| Compound | Symmetry | System | Theory | Calculated VBM–CBM gap [eV] |
|---|---|---|---|---|
| C4H12F4O2Se2Sn2 | P-1 | P = 4 GPa | HSE06+D3(BJ) | 4.54 |